{"compound": "Y5AgS8", "space_group": "I-4", "method": "r2SCAN", "distance between the nearest yttrium and sulfur atoms [angstrom]": 2.72, "distance between the nearest silver and sulfur atoms [angstrom]": 2.75}